Crystal & Case & Method & Remark & Core-level Hf 4f7/2 binding energy (from the vacuum level of the adsorbate-free surface, calibrated to one measured line) [eV] \\
\hline
bare, unpassivated (001) surface of the monoclinic polymorph of HfO₂ & surface Hf atom (bonded to 5 O and H, and to C of the adsorbate; 0.8 Å below the adsorbate-free surface's top heavy atom) beside intact adsorbed AlEt3, surface coverage 0.95 nm⁻² & HSE06 ΔSCF on r2SCAN+rVV10 geometries & its lab check passed, but had no case like this; the surface is metastable, as it has a lower form; its calibration, in a metal, may not carry over; at best metastable, as a reacted form is lower; less sure for a transition metal in a compound & 22.20 \\